At the r²SCAN+rVV10 level, K3Cr2VTe6 (C2/m) shows a μ$_{0M}$ of 0.27 T and a degree of spin polarisation at the Fermi energy of 91 %.
At the r²SCAN+rVV10 level, C4H5N5O4 (Pc) shows an average net Bader charge per C atom of 0.72 e, an average net Bader charge per H atom of 0.26 e, an average net Bader charge per O atom of -0.51 e and an average net Bader charge per N atom of -0.42 e.
At the DFT (r2SCAN) level, the Mg-Rh-Au compound Mg$_6$RhAu$_2$ (#164) shows a N(E$_F$) including spin-orbit coupling of 0.34 per eV per atom.
According to DFT (r2SCAN), the Ti-Cu-Al compound Ti$_4$CuAl$_3$ (#51) has a Fermi-level DOS projected onto Ti 3d orbitals (per eV per Ti atom) of 0.75, a Fermi-level DOS projected onto Cu 3d orbitals (per eV per Cu atom) of 0.13 and a Fermi-level DOS projected onto Al 3p orbitals (per eV per Al atom) of 0.20.